| compound | symmetry | system | method | remark | result |
|---|---|---|---|---|---|
| CuSrS2O6 | P2_1 | - | HSE06 | - | cell volume per atom 14 Å³ per atom |
| W2ZrO7 | P-1 | - | r2SCAN+rVV10 | - | E_f -2.7 eV atom⁻¹ |
| InSrBaF7 | Pnma | - | r2SCAN | - | total magnetic moment per atom 0.0 μB per atom |
| MnBa2O3 | C2/c | - | r2SCAN+U | - | total magnetic moment per atom 0.0 μB per atom |
| RuFeSr2O6 | C2/m | (31-1) surface | r2SCAN | may be polar | E_surf 1.3 J/m^2 |
| Cr7Ge | P4/mmm | - | r2SCAN | the magnetic order is undecided | total magnetic moment per atom 0.4 μB per atom |
| CoB | Pnma | (210) surface | PET-MAD, on structures that it relaxed and DFT didn't | on (210), next to B and Co | MLIP energy of adjacent coadsorbed H2 fragments (MLIP-relaxed structures) -0.80 eV |
| Mn2CsSbBr2 | Cmcm | - | r2SCAN | - | cell volume per atom 35 Å³ per atom |